GGA-PBEsol gives SnSi2Ge3 (Imm2) (+1% uniaxial strain along [001]) an E(ε) − E(0) of 0.634 meV atom⁻¹ and a σ$_{uniaxial}$ (tensile > 0) of 0.910 GPa.